DFT results

Crystal	Case	Functional	Remark	Result
a 4-atom Sn cluster on monolayer 1T-HfS2	lowest flat-lying form	r2SCAN+rVV10	-	smallest Sn-Sn separation within the cluster 2.99 Å; nearest-neighbor distance to a surface S atom 2.58 Å; net atomic charge summed over the cluster, Bader method 1.21 e; cluster net spin magnetic moment from Hirshfeld analysis 0.0 Bohr magnetons; metal–support adhesion energy of the whole cluster, with the free cluster held in its adsorbed shape (positive if bound) 1.79 eV
a 4-atom Sn cluster on bare C54-TiSi2(001)	lowest heaped or upright form	r2SCAN+rVV10	the thin slab distorts; the surface is metastable, as it has a lower form	smallest Sn-Sn separation within the cluster 2.87 Å; nearest-neighbor distance to a surface Si atom 2.61 Å; net atomic charge summed over the cluster, Bader method -0.44 e; cluster net spin magnetic moment from Hirshfeld analysis 0.0 Bohr magnetons; metal–support adhesion energy of the whole cluster, with the free cluster held in its adsorbed shape (positive if bound) 7.20 eV
Sn_5 on clean ZrN(100)	lowest flat-lying form	r2SCAN+rVV10	-	smallest Sn-Sn separation within the cluster 3.30 Å; nearest-neighbor distance to a surface N atom 2.27 Å; net atomic charge summed over the cluster, Bader method -1.37 e; cluster net spin magnetic moment from Hirshfeld analysis 0.0 Bohr magnetons; metal–support adhesion energy of the whole cluster, with the free cluster held in its adsorbed shape (positive if bound) 11.92 eV
a 6-atom Sn cluster on Rh(111)	lowest heaped or upright form	GGA-PBEsol	-	smallest Sn-Sn separation within the cluster 3.03 Å; nearest-neighbor distance to a surface Rh atom 2.55 Å; net atomic charge summed over the cluster, Bader method 2.07 e; cluster net spin magnetic moment from Hirshfeld analysis 0.0 Bohr magnetons; metal–support adhesion energy of the whole cluster, with the free cluster held in its adsorbed shape (positive if bound) 15.29 eV